Ca on Y's site next to Si on Y's site in cubic Y2O3 in Ia-3 (charge -1, spin 1/2, on the Y site with 6 O at a mean 2.28 Å and the Y site with 6 O at a mean 2.28 Å, about C1 symmetry, nucleus: O with 4 Y at 2.23 to 2.30 Å, 4.25 Å from the atom with the most spin) was studied in DD-PBE0 on HSE06 geometries (remark: this charge is never the stable one), where its isotropic ¹⁷O hyperfine coupling a equals -18.2 MHz, its axial ¹⁷O hyperfine coupling b (A∥ = a + 2b) equals -3.75 MHz, its quadrupole coupling eQVzz/h of ¹⁷O equals -1.03 MHz and its net spin on the atom (in its Voronoi cell) equals 0.069 electrons.